Calculated properties

amorphous SiO2 surface with an OH density of 4.1 nm⁻², reaction W(CO)6 → W(CO)5* + CO at a full inhibitor layer of (dimethylamino)trimethylsilane (bound by SiMe3(NMe2) + H* → SiC3H9* + C2H7N; 2.8 per nm²), 1.45 nm² cell, gas at 10 Pa by transition-state theory on ωB97M-V//r2SCAN+rVV10 (remark: not checked against measurements; an unconfirmed saddle; one patch of a glass that a learned potential made; the slab has a lower form; with estimated vibrations) → log10 of the site-normalized net reaction rate in s⁻¹ at 150 °C, with competing channels neglected -17.0, log10 of the site-normalized net reaction rate in s⁻¹ at 250 °C, with competing channels neglected -13.9, log10 of the site-normalized net reaction rate in s⁻¹ at 350 °C, with competing channels neglected -11.8